[hybrid DFT (HSE06)] a Ga vacancy near the interface of SiO2 on GaN(1-100), 0.6 Å into the GaN from interface 2, at a site bonded to 3 N + 1 O (remark: one site in one model; includes a wider rearrangement of the stack; the carrier is trapped on other atoms nearby; not converged with the cell's size; this method missed its lab check): +1/0 trap level above the valence band edge of amorphous SiO2 = 3.76 eV, Ec − E(+1/0), amorphous SiO2 = 3.71 eV